tetragonal La2RhPt3Sn4 (space group P-4m2), at 4 GPa
functional: v2-sregTM
DOS within ~0.2 eV of E_F: 0.630 states/eV per atom

rhombohedral Cd5HgSSe5 (space group R3)
functional: r2SCAN meta-GGA
formation energy: -0.67 eV per atom

monoclinic FeCo3Si2 (space group C2/m), at 10 GPa
functional: r2SCAN meta-GGA
magnetic moment per atom: 0.92 μB/atom

trigonal TaMo2O8 (space group P-3m1)
functional: r2SCAN+rVV10
density: 4.965 g cm⁻³
nearest-neighbor distance averaged over all atoms: 1.789 angstrom
a-axis length: 5.745 angstrom
lattice constant c: 5.861 angstrom
⟨d⟩ from the Ta site to its 6 NNs: 1.976 angstrom

rhombohedral ReF6 (space group R-3)
functional: rev-vdW-DF2
magnetic moment per atom: 0.14 μB/atom

orthorhombic HfZrNi2Au (space group Cmmm), +1% biaxial strain in the (001) plane
functional: BEEF-vdW
elastic strain energy: 2.063 meV per atom
mean in-plane stress σ_∥ (positive = tensile): 1.994 GPa

tetragonal SrAl2S4 (space group I422)
functional: PET-MAD-S 1.6 (machine-learned potential)
frequency of the lowest Γ-point optical mode (negative values denote imaginary frequencies): 72.68 cm⁻¹

trigonal Sn5S7 (space group P-3m1), +1.6% biaxial strain in the (0001) plane
functional: r2SCAN+rVV10
DOS within ~0.4 eV of E_F: 0.342 states/eV per atom
mean in-plane stress σ_∥ (positive = tensile): 1.247 GPa

TaNi6Cd (space group P4/mmm), -1% biaxial strain in the (001) plane
functional: BEEF-vdW
volume: 12.8 Å3/atom

orthorhombic GaBNSb (space group Cmm2)
functional: rVV10
remark: without LO-TO splitting
ω_max(Γ): 1168 cm⁻¹

SrCu3InSe4 (space group Ama2)
functional: DFT (PBEsol)
m_e*: 0.12 m_e

tetragonal ordered Mg0.25Zn0.75Pt (space group I4/mmm)
functional: DFT (PBEsol)
formation energy: -0.64 eV per atom